Computed values

Q: What does HSE06 give for the Au(Si)–Si(i) complex in Si (spin state with total moment 0 μB for defect charge +1 and 1 μB for defect charge 0) (remark: it has rearranged away from the named sites; one charge is never the lowest (negative U); such values missed their lab check)?
A: The relaxation energy in charge state +1, from the equilibrium geometry of charge state 0 is 0.12 eV.

Q: What does LAK on r2SCAN geometries give for an O atom (bonded to 2 Ga and 1 Zn; 3.00 Å from the defect) at an O vacancy (charge 0; the missing O was bonded to 3 Ga; nearest metals Ga at 2.2 Å, Ga at 2.3 Å, Ga at 2.3 Å, Zn at 2.8 Å and Ga at 3.1 Å) in amorphous InGaZnO_x (In/Ga/Zn molar ratio 1/4/1) (remark: such values missed their lab check; a learned potential made the glass; includes a lasting rearrangement of the glass)?
A: The ¹⁷O NMR quadrupolar coupling parameter C_Q is 4.72 MHz.

Task: estimate the r²SCAN result for a threefold-coordinated In atom (two P neighbors, one O neighbor, one dangling bond) near the Al2O3/In-terminated InP(001) interface (0.4 Å into the InP from interface 2, the lower cation-terminated (001) face of InP against Al2O3, total charge +1, reaction: In-H + H on an anion → bare In + H2) (remark: one path at one site in one model; not checked against measurements).
Answer: activation energy of the forward reaction 0.65 eV, backward barrier 0.31 eV and reaction energy (negative = exothermic) 0.34 eV

Q: What does PBEsol ΔSCF on r2SCAN+rVV10 geometries give for a Cl atom (bonded to Hf, and to 3 Co of the surface; one of 2 alike) of intact adsorbed HfCp2Cl2 on clean Co(0001) (surface concentration Γ = 1.19 nm⁻²) (remark: not checked against measurements)?
A: The core-level Cl 2p3/2 binding-energy shift (relative to Cl bonded to Hf in gaseous HfCp2Cl2, after adding the adsorbate-free surface's work function) is 0.27 eV.

Task: estimate the optB88-vdW//rev-vdW-DF2 result for the reaction Pt(CH2CHCH2)2* + H* → Pt(CH2CHCH2)* + CH3CHCH2* on Pt(111) (remark: the same calculation in rev-vdW-DF2 missed its lab check; the saddle is only one stage's, and another may be higher; DFT didn't follow the whole path).
Answer: activation barrier from reactants adsorbed at infinite separation 1.02 eV

Q: What does r2SCAN on HSE06 geometries give for the Ga(Mg)–v(Mg) complex in MgO (charge +2, spin 3/2, about C2v symmetry, nucleus: O with 6 Mg at 2.08 to 2.14 Å, 2.95 Å from the atom with the most spin, mean of 4 alike)?
A: The ¹⁷O NQCC is -0.56 MHz and the N↑ − N↓ in the atom's Voronoi cell is 0.031 electrons.

Task: estimate the HSE06 ΔSCF on r2SCAN+rVV10 geometries result for a surface In atom (bonded to 3 P, and to N of the adsorbate; 0.3 Å below the adsorbate-free surface's top heavy atom) beside intact adsorbed SiMe3(NMe2) on bare, unpassivated (110) InP (surface concentration Γ = 0.68 nm⁻²) (remark: its lab check passed, but had no case like this; its calibration, in a metal, may not carry over).
Answer: E_B(In 3d5/2) (adsorbate-free surface E_vac = 0, calibrated to one experimental line) 449.25 eV

Task: estimate the rev-vdW-DF2 result for an ordered monolayer of the alkyne C12H5F17 (R-C≡CH → RCC* + ½ H2, R = 1H,1H,2H,2H-perfluorodecyl) on clean Al(111) (3.63 × 10¹⁴ molecules/cm², 1 per cell) (remark: this kind of calculation missed its lab check).
Answer: monolayer height, measured from the uncoated surface's highest atom to the molecules' highest atom with H omitted 16.4 Å

Q: What does HSE06 + one-dimensional multiphonon theory give for the B(Ga)–Ca(Ga) complex in GaN (spin state with total moment 1 μB for defect charge 0 and 0 μB for defect charge -1) (remark: such values missed their lab check badly, and real capture can be far faster)?
A: The direct nonradiative multiphonon electron capture cross section at T = 300 K, initial charge state 0 is 3.1e-22 cm², the direct nonradiative multiphonon electron capture cross section at T = 150 K, initial charge state 0 is 4e-23 cm², the direct nonradiative multiphonon electron capture cross section at T = 450 K, initial charge state 0 is 2.7e-21 cm², the electron capture coefficient C_n at 300 K by direct multiphonon capture, initial charge state 0 is 8.1e-15 cm³/s and the apparent activation energy for thermally activated electron capture, from σ_n(T) near 300 K, capture at charge 0 is 0.12 eV.

Task: estimate the HSE06 result for the F(O)–Sn(Hf) complex in monoclinic HfO2 in P21/c (charge 0, spin 1/2, on the O site with 3 Hf at a mean 2.08 Å, about C1 symmetry, nucleus: F with 2 Hf at 2.08 to 2.21 Å and 1 Sn at 2.34 Å, part of the defect, 2.34 Å from the atom with the most spin) (remark: this charge is never the stable one).
Answer: N↑ − N↓ in the atom's Voronoi cell 0.056 electrons, integrated s spin density inside the atomic PAW sphere 0.005 electrons and PAW-sphere p spin population of the atom 0.023 electrons

Task: estimate the r²SCAN result for an O vacancy with added 2 F near the interface of amorphous Al2O3 on amorphous InGaZnO4 (0.7 Å into the amorphous InGaZnO4 from interface 2) (remark: one site in one model; a lower structure may be missing; not checked against measurements).
Answer: E_bind (>0 if bound) with respect to 2 separate F_i at 6.3 Å inside a-InGaZnO4, E_F at the a-InGaZnO4 valence-band maximum 3.36 eV

Q: What does PBEsol on HSE06 geometries give for Os on Si's site in α-quartz SiO2 in P3221 (charge -1, spin 3/2, about C2 symmetry, nucleus: Si with 4 O at 1.60 to 1.63 Å, 3.01 Å from the atom with the most spin, mean of 2 alike) (remark: the isotropic part lacks core polarization)?
A: The ²⁹Si Fermi contact term is -4.76 MHz and the ²⁹Si dipolar hyperfine coupling T (A∥ = a_iso + 2T) is -0.78 MHz.

Task: estimate the RPBE//r2SCAN+rVV10 result for the reaction NMe2* + H* → HNMe2 (ligand's removal by adsorbed hydrogen; following HNMe2 → NMe2* + H*) on clean W(110) (lateral cell area of 1.13 nm²) (remark: not checked against measurements).
Answer: ΔE‡ 1.39 eV and max(E_j − E_i) over all states i and later states j of the reaction path, including the desorbed state 1.39 eV

Q: What does RPBE//rev-vdW-DF2 give for the reaction Al(CH3)3* → Al(CH3)2* + CH3* on Al-terminated RuAl(100) precovered with 2.5 (EtCp) per nm² (lateral cell area: 1.61 nm²) (remark: the barrier may be far too high, as the path may not begin at the reactant's lowest pose; the saddle has no imaginary mode on a rigid slab; the layer rearranges into a higher form than its reference, and a lower one may exist; the search may have missed a lower arrangement of the layer; the reactant is unbound in this method, so this means little)?
A: The activation energy from the adsorbed reactant is 1.89 eV.

Q: What does r2SCAN with a full core hole give for the mean spectrum of 8 random O atoms in amorphous In-Ga oxide (In:Ga = 1:2) (defect-free, quenched sample 1, 1 eV broadening, energy scale calibrated to ZnO's measured peak) (remark: such values missed their lab check; a learned potential made the glass)?
A: The onset energy of the oxygen K-edge NEXAFS spectrum at the 0.25 Mb level is 532.37 eV, the centre of gravity of the oxygen K-edge X-ray absorption spectrum over 528–548 eV is 538.57 eV and the photon energy at the only peak of the oxygen K-edge X-ray absorption spectrum is 534.0 eV.

Q: What does LDA give for polar orthorhombic (Pca21) ZrO2 with La on 6.25% of the cation sites and Nb on 6.25% of the cation sites (clamped to the polar phase's (001) plane at -2% biaxial strain, in its own lowest orientation, one quasi-random Zr28La2Nb2O64 cell) (remark: not checked against measurements)?
A: The energy relative to the polar orthorhombic Pca2_1 film is -22.9 meV per formula unit.

Task: estimate the TASK on r2SCAN geometries result for InAlP2 (space group P-4m2) in which Cd replaces 3.12% of the Al atoms (3.4×10²⁰ cm⁻³) (chemically ordered alloy, periodic neutral impurities, r2SCAN lattice of the undoped host, spin-orbit coupling neglected) (remark: not checked against measurements).
Answer: free-hole-to-acceptor ratio p/N_A 1

Task: estimate the LAK ΔSCF on r2SCAN geometries result for a Hf atom (bonded to 6 O at 2.04 to 2.37 Å and 1 N at 2.63 Å; 2.3 Å from the defect's centre; 2.7 Å into the monoclinic HfO2(010) from the electrode's outer plane) at an O vacancy (2.2 Å into the monoclinic HfO2(010) from the electrode's outer plane) in a stack of monoclinic HfO2(010) between TiN(001) electrodes (remark: atoms' shifts narrowly missed their lab check; one small model of the interface; the stack has a lower, rebuilt form; a final state screened by an electron from the metal, up to 1 eV under the poorly screened one; the oxide's binding energies are probably too high).
Answer: ΔE_B(Hf 4f) relative to HfF4 vapor (solid referred to the Fermi level, vapor to the vacuum level) -8.03 eV

Q: What does HISS give for a Ga dangling bond (backed by two As and one O) near the interface of Al2O3 on cation-terminated In0.5Ga0.5As(001) (0.5 Å into the In0.5Ga0.5As from interface 1, the upper cation-terminated (001) face of In0.5Ga0.5As against Al2O3, total charge 0, reaction: Ga-H + H′2 → Ga-H′ + HH′) (remark: one path at one site in one model; not checked against measurements)?
A: The energy of the reaction's starting structure, taking the isolated uncharged passivated site plus H2 in vacuum as zero is -0.09 eV, the energy of the transition state with respect to a lone neutral passivated site and a free H2 molecule is 1.32 eV and the final-state energy E_FS measured from the neutral passivated site and gas-phase H2 at infinite separation is 0.04 eV.

Q: What does one-shot HSE06 on r2SCAN+rVV10 orbitals and geometries give for an unsupported (110) nanosheet of 4 cation layers taken from the Pbcn polymorph of TiO2 (isostructural with α-PbO2) (Miller indices referred to a 4.5 × 5.5 × 4.9 Å cell, 3 H2O adsorbed per 35 Å² surface cell on each side) (remark: the same calculation in r2SCAN+rVV10 missed its lab check)?
A: The surface energy γ (mean of both faces, relative to the crystal and free H2O at 0 K) is -0.3 J/m² and the [E(slab + n H2O) − E(bare slab) − n E(H2O)]/n is -0.938 eV.

Q: What does DD-PBE0 on HSE06 geometries give for Mg on Si's site next to Si on C's site in 4H-SiC in P63mc (4H polytype, charge -1, spin 1/2, on the quasi-cubic site of C and the quasi-cubic site of Si, about C3v symmetry, nucleus: C with 4 Si at 1.88 to 1.89 Å, 4.26 Å from the atom with the most spin, mean of 3 alike)?
A: The A_iso(¹³C) is 3.62 MHz, the anisotropic ¹³C HFC A_aniso (A∥ = A_iso + 2A_aniso) is -0.16 MHz and the N↑ − N↓ in the atom's Voronoi cell is 0.002 electrons.

Task: estimate the HSE06-D3(BJ)//r2SCAN+rVV10 result for the ligand transfer F* + SiCl4 → Cl* + SiFCl3, which hands Cl to a top Al atom (originally bonded to 5 F; already with 1 Cl in place of as many F) on α-AlF3(01-12) at its fivefold site (1.92 nm² cell) (remark: not checked against measurements; other bonds change too; the ligand ends on another atom).
Answer: energy change from the most tightly bound state found to the separated products 1.03 eV

Q: What does r2SCAN + T-matrix give for B on In's site in bixbyite In2O3 in Ia-3 (C2-symmetric In site, charge +3, 1 unpaired electron, B relaxed off the site) (remark: not checked against measurements; the defect's scattering is probably a little low; a charged defect's resonance can depend on the cell's size; leaves out scattering by the defect's spin or reorientation)?
A: The lowest-lying phonon scattering resonance frequency, phase-shift derived, sharp or broad is 2.9 THz.

Task: estimate the HSE06 result for a Pd(Ga) center in GaAs (charge -1, spin 1, about C3v symmetry, nucleus: As with 4 Ga at 2.44 to 2.45 Å, 6.25 Å from the atom with the most spin, mean of 3 alike) (remark: the ground state is unsure; sensitive to the k-mesh).
Answer: N↑ − N↓ in the atom's Voronoi cell 0.013 electrons, integrated s spin density inside the atomic PAW sphere 0.001 electrons and PAW-sphere p spin population of the atom 0.007 electrons